Formula & System & Functional & Remark & Shift of the vacuum level by the adsorbate (relative to the adsorbate-free surface) [eV] \\
\hline
clean m-ZrO$_2$(-111) & intact adsorbed SF6, coverage 0.75 × 10¹⁴ cm⁻² & r2SCAN on r2SCAN+rVV10 geometries & - & -0.31 \\
silicon (100) surface in the 2×1 reconstruction with one bromine atom bonded to each dimer atom & reacted GaMe3 (split into C2H6BrGa (with Br from the slab, with no bond to the surface) and CH3 (on Si)), coverage 0.85 × 10¹⁴ cm⁻² & r2SCAN on r2SCAN+rVV10 geometries & other products may be lower & -0.14 \\
bare InP(110) & adsorbed product of the step MeOH → OMe* + H* (MeOH dissociates at a bond to H), coverage 0.68 per nm² & r2SCAN on r2SCAN+rVV10 geometries & the product may have lower forms & 0.04 \\
amorphous SiO2 with 2.1 OSiMe3 and 2.1 OH per nm² & reacted MeCHO (turned into C3H7O (with CH3 from the slab, on Si)), coverage 0.69 per nm² & r2SCAN on r2SCAN+rVV10 geometries & one small patch, and a learned potential made the glass; the surface is metastable, as it has a lower form; other products may be lower & 0.07 \\
clean m-HfO$_2$(001) & reacted TaCl5 (split into Cl4Ta (on Hf and O) and Cl (on Hf)), coverage 0.95 × 10¹⁴ cm⁻² & r2SCAN on r2SCAN+rVV10 geometries & the surface is metastable, as it has a lower form; other products may be lower & 0.67 \\
hydroxylated α-Al2O3(0001), with 15.3 bridging OH per nm² & reacted MoCl5 (turned into Cl5HMoO (with OH from the slab, with no bond to the surface)), coverage 0.73 per nm² & r2SCAN on r2SCAN+rVV10 geometries & other products may be lower & 1.86 \\
bare diamond(100), with symmetric dimers (2×1) & reacted BCl3 (split into BCl2 (on C) and Cl (on C)), coverage 0.99 per nm² & r2SCAN on r2SCAN+rVV10 geometries & other products may be lower & -0.11 \\
adsorbate-free β-Si$_3$N$_4$(10-10) & intact adsorbed H2O, coverage 0.76 × 10¹⁴ cm⁻² & r2SCAN on r2SCAN+rVV10 geometries & - & -1.13 \\